First-principles data

ωB97X-V run on pre-reaction complex of the gas-phase protolysis ReCl5 + (CH3)3CNH2 → Re((CH3)3CNH)Cl4 + HCl, triplet state finished: length of the Re–Cl bond that is cleaved in the reaction = 2.27 Å, MBO(Re–Cl) for the bond broken during the reaction = 1.09, length of the H–N bond that is cleaved in the reaction = 1.02 Å, MBO(H–N) for the bond broken during the reaction = 0.95, Re–N distance (bond formed in the reaction) = 2.25 Å, Mayer bond order of the new Re–N bond made by the reaction = 0.47